First-principles data

Compound	Case	Method	Remark	Quadrupole coupling C_Q of ¹⁷O [MHz]
amorphous ternary oxide containing gallium and zinc in a mole ratio of 1 to 5	O atom (bonded to 4 Zn; 3.80 Å from the defect) at interstitial H (charge +1; as a hydroxyl; nearest metals Zn at 2.4 Å, Zn at 2.5 Å, Zn at 2.5 Å, Zn at 2.6 Å and Zn at 2.6 Å)	LAK on r²SCAN geometries	such values missed their lab check; a learned potential made the glass	1.29